Formula, Symmetry, Case, Method, Remark, Result
tetragonal Cu9Ag(110), P4/mmm, film thickness 3.7 Å, GGA-PBEsol, -, surface energy 1.7 J/m²
orthorhombic Cr3V(010), Cmcm, film thickness 8.0 Å, HSE, -, density of states within about 0.2 eV of the Fermi level 0.623 states/eV per atom
orthorhombic CuAgBa2, Pmc21, "substitutional La on the Ba site (next to 4 Ag and 3 Cu), site fraction 1/16", GGA-PBEsol, -, substitution energy 0.2 eV
orthorhombic Ag4Pt2Cu3, Fmm2, -, GGA-PBEsol, -, volume 15 Å³ per atom
orthorhombic Cs4F3Br, Pmmm, -, r²SCAN, -, formation energy -2.6 eV per atom
KSbSSe, Cm, -, evGW0@PBEsol, -, calculated band gap 1.5 eV
A15 V3Ge, Pm-3n, "substitutional Cu on the vanadium site, site fraction 1/24", r²SCAN, -, lattice constant a 4.729 Å; mean distance from the doped site to its 14 nearest neighbours 2.775 Å; change in volume per atom -0.433 %
La2PdSi3, P6/mmm, "neutral La interstitial, 24-atom cell, from the pure elements", GGA-PBEsol, -, formation energy 3.7 eV
Sc2TaNbGe2, P-4m2, "(001) surface, 14.7 Å film", GGA-PBEsol, -, work function 2.7 eV
Ca5Bi3O12, P-62m, -, HISS, -, density of states within about 0.4 eV of the Fermi level 0.110 states/eV per atom
rhombohedral Al5Ga2As2Sb5, R3m, "neutral Al-on-Sb antisite (site 2 of 5), periodic cell with 42 atoms", GGA-PBEsol, doubtful: it relaxed to a cell whose proportions differ from the given one's by over 8%, net spin moment of the cell 0.691 μB; largest spin moment on one atom 0.103 μB
ZrSnSe4, P2/m, "sheet, 2 layers", r2SCAN+rVV10, doubtful, work function 6.2 eV
orthorhombic ordered In0.75Al0.25As, Fmm2, -, HSE, -, lattice constant a 8.482 Å; lattice constant b 8.486 Å; lattice constant c 11.97 Å; density 5.173 g/cm³; mean distance to the nearest neighbour 2.535 Å; mean distance from In to its 4 nearest neighbours 2.639 Å
monoclinic Cd2Rb2OSe2(010), C2/m, film thickness 10.6 Å, HSE, -, surface energy 0.4 J/m²
orthorhombic V2MgO4, Imma, "substitutional S on the O site (next to 2 Mg and 2 V), site fraction 1/16", r²SCAN, -, lattice constant a 5.990 Å; lattice constant b 6.002 Å; lattice constant c 8.502 Å; mean distance from the doped site to its 4 nearest neighbours 2.309 Å; change in volume per atom 4.052 %
SnZnO2, P-1, "(001) surface, 13.3 Å film", HISS, -, ionization energy 6.0 eV
rhombohedral Cu4CaP2, R-3m, "substitutional Pb on the Cu site (6-fold site), site fraction 1/16", GGA-PBEsol, -, density of states within about 0.4 eV of the Fermi level 0.203 states/eV per atom
monoclinic VHfO4(010), P2/c, film thickness 10.2 Å, GGA-PBEsol, -, surface energy 0.9 J/m²
hexagonal NiHfMg, P-62m, -, SevenNet-0 (machine-learned potential), -, formation energy -0.2 eV per atom
tetragonal MgBa2S2I2, I4/mmm, -, PBEsol+D3, -, elastic constant C33 74.03 GPa; elastic constant C44 14.84 GPa; Poisson's ratio (Hill average) 0.275; longitudinal speed of sound in a polycrystal 3.869 km/s; transverse speed of sound in a polycrystal 2.157 km/s; elastic Debye temperature 230.0 K
monoclinic SnCuAgTe3, P21/m, "neutral Te-on-Sn antisite, 24-atom supercell, elemental reference states", HSE, doubtful: it includes the strain energy of another functional's geometry, formation energy 0.7 eV
monoclinic Zn7Mg2Sr3, C2/m, -, r²SCAN, -, shortest distance between two atoms 2.771 Å
orthorhombic Cu3AsS2Se2, Fmm2, "substitutional Sn on the As site, site fraction 1/4", HSE, doubtful: it includes the strain energy of another functional's geometry, substitution energy -0.8 eV
rhombohedral SmNaSe2(11-20), R-3m, film thickness 6.3 Å, PET-OMat-S (machine-learned potential), -, surface energy 0.7 J/m²